* CoNiP2Si2 (space group R3m): MACE-MPA-0 (machine-learned potential) C44 21.64 GPa
* ordered MoS0.5Se1.5, free-standing 2D crystal: rSCAN (remark: doubtful) ionization potential (IP) 5.92 eV
* MoSe5Zr (space group Pm), at 2.5 gigapascals: LDA (remark: doubtful: the cells may differ in a second way, such as a distortion that only some of them made, so their differences needn't come from the stated change) electronic density of states near the Fermi level (within about 0.4 eV) 0.484 states/eV per atom
* ordered GaAs0.2Sb0.8 (space group Imm2), ε_[100] = +0.75%, uniaxial: PBE E(ε) − E(0) 0.327 meV per atom, uniaxial tensile stress (negative in compression) 0.523 GPa